Calculated properties

rhombohedral Pt5Au3 (space group R-3m, rhombohedral) was studied in SevenNet-0 (machine-learned potential), where its polycrystalline shear modulus in the Voigt-Reuss-Hill approximation equals 28.78 GPa, its Hill Young's modulus EH equals 82.37 GPa, its c11 equals 258.0 GPa, its c12 equals 181.9 GPa, its c13 equals 166.4 GPa and its c33 equals 245.9 GPa.
CTe2 (space group Cmce) was studied in rVV10, where its polycrystalline shear modulus in the Voigt-Reuss-Hill approximation equals 4.14 GPa, its Hill Young's modulus EH equals 10.99 GPa, its energy relative to the Pa-3 phase equals -20.34 meV per atom and its VRH Poisson's ratio equals 0.327.
Within r²SCAN+D3(BJ), monoclinic HfSnS3Se (space group Pm, monoclinic) is found to have a polycrystalline shear modulus in the Voigt-Reuss-Hill approximation of 21.21 GPa, a Hill Young's modulus EH of 52.89 GPa and a VRH Poisson's ratio of 0.246.
SrCoNiP2 (space group F222) (F222 order) was studied in MACE-MPA-0 (machine-learned potential), where its polycrystalline shear modulus in the Voigt-Reuss-Hill approximation equals 31.44 GPa, its Hill Young's modulus EH equals 82.19 GPa, its frequency of the highest optical mode at Γ in the computed cell equals 321.6 1/cm, its energy per atom referenced to the I-4m2 atomic arrangement equals -6.800 meV per atom, its VRH Poisson's ratio equals 0.307 and its longitudinal wave speed cL in a polycrystal equals 4.649 km s⁻¹.
Within PET-OMat-S (machine-learned potential), monoclinic Fe2Pt2Ni7 (space group C2/m, monoclinic) is found to have a polycrystalline shear modulus in the Voigt-Reuss-Hill approximation of 77.44 GPa, a Hill Young's modulus EH of 205.3 GPa, a VRH Poisson's ratio of 0.325, a longitudinal wave speed cL in a polycrystal of 5.091 km s⁻¹, a transverse sound velocity vt of the polycrystalline aggregate of 2.590 km s⁻¹ and a θD from elastic constants of 378.1 K.
Within EAM (force field), Co3NiCu2 (space group Amm2) is found to have a polycrystalline shear modulus in the Voigt-Reuss-Hill approximation of 66.38 GPa, a Hill Young's modulus EH of 175.2 GPa, a VRH Poisson's ratio of 0.319, a longitudinal wave speed cL in a polycrystal of 5.308 km s⁻¹, a transverse sound velocity vt of the polycrystalline aggregate of 2.734 km s⁻¹ and a θD from elastic constants of 406.2 K.
Within PET-OMat-S (machine-learned potential), monoclinic ordered Hf0.25Ti1.75BN (space group Cm, monoclinic) is found to have a polycrystalline shear modulus in the Voigt-Reuss-Hill approximation of 151.8 GPa, a Hill Young's modulus EH of 370.1 GPa, a VRH Poisson's ratio of 0.219, a longitudinal wave speed cL in a polycrystal of 8.329 km s⁻¹, a transverse sound velocity vt of the polycrystalline aggregate of 4.998 km s⁻¹ and a θD from elastic constants of 752.6 K.
Within EAM (force field), Ni2Cu3Au3 (space group P2/m) is found to have a polycrystalline shear modulus in the Voigt-Reuss-Hill approximation of 30.20 GPa, a Hill Young's modulus EH of 83.80 GPa, a VRH Poisson's ratio of 0.388, a longitudinal wave speed cL in a polycrystal of 3.484 km s⁻¹, a transverse sound velocity vt of the polycrystalline aggregate of 1.493 km s⁻¹ and a θD from elastic constants of 209.6 K.
Within PET-OMat-S (machine-learned potential), cubic WPd3 (space group Pm-3n, cubic) (on the lattice of WNi3) is found to have a polycrystalline shear modulus in the Voigt-Reuss-Hill approximation of 134.6 GPa, a Hill Young's modulus EH of 378.6 GPa, a c11 of 1185 GPa, a c12 of 416.1 GPa, a c44 of 54.37 GPa and a VRH Poisson's ratio of 0.406.
cubic PuIn2 (space group Fd-3m, cubic) was studied in PET-OMat-S (machine-learned potential), where its polycrystalline shear modulus in the Voigt-Reuss-Hill approximation equals 28.88 GPa, its Hill Young's modulus EH equals 72.48 GPa, its c11 equals 87.99 GPa, its c12 equals 29.90 GPa, its c44 equals 28.77 GPa and its VRH Poisson's ratio equals 0.255.
Within SevenNet-l3i5 (machine-learned potential), orthorhombic Hf4Fe3Rh (space group Pmmm, orthorhombic) is found to have a polycrystalline shear modulus in the Voigt-Reuss-Hill approximation of 35.68 GPa, a Hill Young's modulus EH of 100.3 GPa, a VRH Poisson's ratio of 0.406, a longitudinal wave speed cL in a polycrystal of 4.212 km s⁻¹, a transverse sound velocity vt of the polycrystalline aggregate of 1.673 km s⁻¹ and a θD from elastic constants of 223.8 K.
cubic beryllium peroxide (space group Pa-3, cubic) was studied in MACE-MPA-0 (machine-learned potential), where its polycrystalline shear modulus in the Voigt-Reuss-Hill approximation equals 52.36 GPa, its Hill Young's modulus EH equals 143.8 GPa, its c11 equals 207.3 GPa, its c12 equals 179.6 GPa, its c44 equals 116.4 GPa and its VRH Poisson's ratio equals 0.373.
tetragonal Ba2UCuO6 (space group I4/m, tetragonal) was studied in DFT (r2SCAN) (remark: doubtful: the cell is unstable against strain in DFT), where its polycrystalline shear modulus in the Voigt-Reuss-Hill approximation equals 19.12 GPa, its Hill Young's modulus EH equals 54.13 GPa, its c11 equals 203.5 GPa, its c12 equals 86.76 GPa, its c13 equals 81.90 GPa and its c33 equals 109.3 GPa.
Within EAM (force field), orthorhombic Pt3Ti2CuAl6 (space group Cmmm, orthorhombic) (remark: doubtful: it relaxed to a cell whose proportions differ from the given one's by over 8%) is found to have a polycrystalline shear modulus in the Voigt-Reuss-Hill approximation of 42.31 GPa, a Hill Young's modulus EH of 115.3 GPa, a VRH Poisson's ratio of 0.363, a longitudinal wave speed cL in a polycrystal of 4.921 km s⁻¹, a transverse sound velocity vt of the polycrystalline aggregate of 2.284 km s⁻¹ and a θD from elastic constants of 307.4 K.
Within PET-OMat-S (machine-learned potential), triclinic Sc2GeSe4 (space group P1, triclinic) (P1 order with 61% unlike pairs) is found to have a polycrystalline shear modulus in the Voigt-Reuss-Hill approximation of 25.53 GPa, a Hill Young's modulus EH of 64.81 GPa, a frequency of the highest optical mode at Γ in the computed cell of 267.5 1/cm, an energy per atom referenced to the C2/m atomic arrangement of 12.70 meV per atom, a VRH Poisson's ratio of 0.269 and a longitudinal wave speed cL in a polycrystal of 4.191 km s⁻¹.
Within MACE-MPA-0 (machine-learned potential), trigonal Co2PtNi3 (space group P3m1, trigonal) is found to have a polycrystalline shear modulus in the Voigt-Reuss-Hill approximation of 96.30 GPa, a Hill Young's modulus EH of 249.9 GPa, a c11 of 370.2 GPa, a c12 of 147.5 GPa, a c13 of 116.3 GPa and a c33 of 353.3 GPa.
Within PET-OMat-S (machine-learned potential), rhombohedral Mg2NiCu3 (space group R-3m, rhombohedral) is found to have a polycrystalline shear modulus in the Voigt-Reuss-Hill approximation of 44.77 GPa, a Hill Young's modulus EH of 116.9 GPa, a c11 of 165.7 GPa, a c12 of 71.01 GPa, a c13 of 63.79 GPa and a c33 of 172.5 GPa.
Within PET-MAD-S 1.6 (machine-learned potential), tetragonal NbSbO5 (space group P4/nmm, tetragonal) is found to have a polycrystalline shear modulus in the Voigt-Reuss-Hill approximation of 45.00 GPa, a Hill Young's modulus EH of 117.5 GPa, a c11 of 188.9 GPa, a c12 of 92.06 GPa, a c13 of 60.41 GPa and a c33 of 131.0 GPa.
Within r²SCAN+D3(BJ), CdI2-type hafnium disulfide is found to have a polycrystalline shear modulus in the Voigt-Reuss-Hill approximation of 27.61 GPa, a Hill Young's modulus EH of 67.17 GPa, a c11 of 155.4 GPa, a c12 of 29.30 GPa and a c13 of 8.12 GPa.
Within PET-OMAD-S (machine-learned potential), rhombohedral Ga6AsP5 (space group R3, rhombohedral) is found to have a polycrystalline shear modulus in the Voigt-Reuss-Hill approximation of 43.26 GPa, a Hill Young's modulus EH of 109.1 GPa, a c11 of 138.8 GPa, a c12 of 52.73 GPa, a c13 of 34.94 GPa and a c33 of 163.7 GPa.
tetragonal W2Cu5Pt7Au2 (space group I-42m, tetragonal) was studied in EAM (force field), where its polycrystalline shear modulus in the Voigt-Reuss-Hill approximation equals 54.11 GPa, its Hill Young's modulus EH equals 149.7 GPa, its c11 equals 301.9 GPa, its c12 equals 147.8 GPa, its c13 equals 196.3 GPa and its c33 equals 238.0 GPa.
Within MACE-MPA-0 (machine-learned potential), monoclinic ordered Sn0.75Si0.75Ge0.5C (space group Cm, monoclinic) is found to have a polycrystalline shear modulus in the Voigt-Reuss-Hill approximation of 33.50 GPa, a Hill Young's modulus EH of 90.30 GPa, a VRH Poisson's ratio of 0.348, a longitudinal wave speed cL in a polycrystal of 5.234 km s⁻¹, a transverse sound velocity vt of the polycrystalline aggregate of 2.528 km s⁻¹ and a θD from elastic constants of 330.8 K.
tetragonal ZrAg5 (space group P4/mmm, tetragonal) was studied in EAM (force field), where its polycrystalline shear modulus in the Voigt-Reuss-Hill approximation equals 25.67 GPa, its Hill Young's modulus EH equals 70.88 GPa, its c11 equals 129.5 GPa, its c12 equals 67.10 GPa, its c13 equals 96.71 GPa and its c33 equals 119.6 GPa.
Within PET-MAD-S 1.6 (machine-learned potential), rhombohedral Sr2PtHg (space group R3m, rhombohedral) is found to have a polycrystalline shear modulus in the Voigt-Reuss-Hill approximation of 11.51 GPa, a Hill Young's modulus EH of 31.03 GPa, a c11 of 67.96 GPa, a c12 of 52.05 GPa, a c13 of 14.04 GPa and a c33 of 39.78 GPa.